Calculated properties

Ti3SeTe5 [P3m1, trigonal], keeping the Zr3SeTe5 lattice by mBEEF => density of states within about 0.2 eV of the Fermi energy 0.424 states/eV per atom
ordered InP0.5Sb0.5 [P-4m2, tetragonal] by LDA => density of states within about 0.2 eV of the Fermi energy 0.390 states/eV per atom, average electron speed at the Fermi level 9.812 10⁵ m/s
Ca4Ag3Ge [R-3m, rhombohedral], uniaxially strained by +1.6% along [11-20] by r2SCAN => density of states within about 0.2 eV of the Fermi energy 0.421 states/eV per atom, strain energy 1.130 meV/atom, uniaxial stress σ (positive in tension) 1.022 GPa
CuAuSn [I4/mmm] by LDA => density of states within about 0.2 eV of the Fermi energy 0.283 states/eV per atom